Computed values

Crystal  Space group  Case  Functional  Remark  Result
thallium indium fluoride TlIn₃F₁₀  Pmma, #51  electrons as charge carriers  r²SCAN with spin–orbit coupling  -  Seebeck coefficient (1e+18 cm⁻³ doping, 600 K) -625 μV K⁻¹; Seebeck coefficient (1e+19 cm⁻³ doping, 600 K) -427 μV K⁻¹; Seebeck coefficient (1e+20 cm⁻³ doping, 600 K) -233 μV K⁻¹; Seebeck coefficient (1e+21 cm⁻³ doping, 600 K) -66 μV K⁻¹
AgInSeS  I212121  holes  HSE06 with spin–orbit coupling  -  Seebeck coefficient (1e+18 cm⁻³ doping, 600 K) 623 μV K⁻¹; Seebeck coefficient (1e+19 cm⁻³ doping, 600 K) 427 μV K⁻¹; Seebeck coefficient (1e+20 cm⁻³ doping, 600 K) 247 μV K⁻¹; Seebeck coefficient (1e+21 cm⁻³ doping, 600 K) 114 μV K⁻¹
lanthanum magnesium aluminum sulfide La₃MgAlS₇  P6₃, #173  holes  r²SCAN with spin–orbit coupling  -  Seebeck coefficient (1e+18 cm⁻³ doping, 600 K) 653 μV K⁻¹; Seebeck coefficient (1e+19 cm⁻³ doping, 600 K) 455 μV K⁻¹; Seebeck coefficient (1e+20 cm⁻³ doping, 600 K) 265 μV K⁻¹; Seebeck coefficient (1e+21 cm⁻³ doping, 600 K) 104 μV K⁻¹
zirconium selenide ZrSe₂  R-3m, #166  electrons as charge carriers  HSE06 with spin–orbit coupling  -  Seebeck coefficient (1e+18 cm⁻³ doping, 600 K) -609 μV K⁻¹; Seebeck coefficient (1e+19 cm⁻³ doping, 600 K) -418 μV K⁻¹; Seebeck coefficient (1e+20 cm⁻³ doping, 600 K) -227 μV K⁻¹; Seebeck coefficient (1e+21 cm⁻³ doping, 600 K) -81 μV K⁻¹
Re4Si7  Cm  holes  r²SCAN with spin–orbit coupling  The undoped crystal's own electrons and holes change the coefficient by 10 μV/K or more up to 10¹⁹ per cm³ at 300 K, up to 10²⁰ at 600 K and up to 10²⁰ at 900 K, and the second set's often at heavier doping and lower temperature too. Those values, of which some even have their sign reversed, hang on the overlap, and on giving electrons and holes the same relaxation time. HSE06 gives these bands a gap of 0.25 eV  Seebeck coefficient (1e+18 cm⁻³ doping, 600 K) 4 μV K⁻¹; Seebeck coefficient (1e+19 cm⁻³ doping, 600 K) 14 μV K⁻¹; Seebeck coefficient (1e+20 cm⁻³ doping, 600 K) 79 μV K⁻¹; Seebeck coefficient (1e+21 cm⁻³ doping, 600 K) 41 μV K⁻¹
CaSnO3  R-3  electrons  r²SCAN with spin–orbit coupling  -  Seebeck coefficient (1e+18 cm⁻³ doping, 600 K) -464 μV K⁻¹; Seebeck coefficient (1e+19 cm⁻³ doping, 600 K) -270 μV K⁻¹; Seebeck coefficient (1e+20 cm⁻³ doping, 600 K) -104 μV K⁻¹
calcium aluminum carbide CaAl₂C₂  P-3m1, #164  electrons as charge carriers  r²SCAN with spin–orbit coupling  The undoped crystal's own electrons and holes change the coefficient by 10 μV/K or more up to 10¹⁸ per cm³ at 900 K, and the second set's often at heavier doping and lower temperature too. Those values hang on the gap, and on giving electrons and holes the same relaxation time. r2SCAN usually makes a gap too narrow. HSE06 gives these bands a gap of 1.59 eV  Seebeck coefficient (1e+18 cm⁻³ doping, 600 K) -614 μV K⁻¹; Seebeck coefficient (1e+19 cm⁻³ doping, 600 K) -416 μV K⁻¹; Seebeck coefficient (1e+20 cm⁻³ doping, 600 K) -224 μV K⁻¹; Seebeck coefficient (1e+21 cm⁻³ doping, 600 K) -71 μV K⁻¹
aluminum niobium oxide AlNbO₄  C2/m, #12  holes  HSE06 with spin–orbit coupling  The holes are so heavy that they may hop rather than move in bands, which the calculation assumes  Seebeck coefficient (1e+18 cm⁻³ doping, 600 K) 767 μV K⁻¹; Seebeck coefficient (1e+19 cm⁻³ doping, 600 K) 569 μV K⁻¹; Seebeck coefficient (1e+20 cm⁻³ doping, 600 K) 370 μV K⁻¹; Seebeck coefficient (1e+21 cm⁻³ doping, 600 K) 170 μV K⁻¹
Ca₂NBr  R-3m, #166  electrons as charge carriers  HSE06 with spin–orbit coupling  -  Seebeck coefficient (1e+18 cm⁻³ doping, 600 K) -622 μV K⁻¹; Seebeck coefficient (1e+19 cm⁻³ doping, 600 K) -424 μV K⁻¹; Seebeck coefficient (1e+20 cm⁻³ doping, 600 K) -232 μV K⁻¹; Seebeck coefficient (1e+21 cm⁻³ doping, 600 K) -82 μV K⁻¹
strontium bismuth fluoride Sr₅Bi₃F  I4/mcm, #140  holes  HSE06 with spin–orbit coupling  -  Seebeck coefficient (1e+18 cm⁻³ doping, 600 K) 44 μV K⁻¹; Seebeck coefficient (1e+19 cm⁻³ doping, 600 K) 155 μV K⁻¹; Seebeck coefficient (1e+20 cm⁻³ doping, 600 K) 88 μV K⁻¹
CdGaSbS  R3m, #160  electrons as charge carriers  r²SCAN with spin–orbit coupling  The undoped crystal's own electrons and holes change the coefficient by 10 μV/K or more up to 10¹⁸ per cm³ at 600 K and up to 10¹⁸ at 900 K, and the second set's often at heavier doping and lower temperature too. Those values hang on the gap, and on giving electrons and holes the same relaxation time. r2SCAN usually makes a gap too narrow. HSE06 gives these bands a gap of 0.68 eV  Seebeck coefficient (1e+18 cm⁻³ doping, 600 K) -299 μV K⁻¹; Seebeck coefficient (1e+19 cm⁻³ doping, 600 K) -156 μV K⁻¹; Seebeck coefficient (1e+20 cm⁻³ doping, 600 K) -56 μV K⁻¹
niobium nickel telluride NbNiTe₅  Cmcm, #63  holes  r²SCAN with spin–orbit coupling  The undoped crystal's own electrons and holes change the coefficient by 10 μV/K or more up to 10²¹ per cm³ at 300 K, up to 10²¹ at 600 K and up to 10²¹ at 900 K, and the second set's often at heavier doping and lower temperature too. Those values, of which some even have their sign reversed, hang on the overlap, and on giving electrons and holes the same relaxation time. r2SCAN can close a real gap. HSE06 gives these bands no gap  Seebeck coefficient (1e+18 cm⁻³ doping, 600 K) 0 μV K⁻¹; Seebeck coefficient (1e+19 cm⁻³ doping, 600 K) 0 μV K⁻¹; Seebeck coefficient (1e+20 cm⁻³ doping, 600 K) -1 μV K⁻¹; Seebeck coefficient (1e+21 cm⁻³ doping, 600 K) -1 μV K⁻¹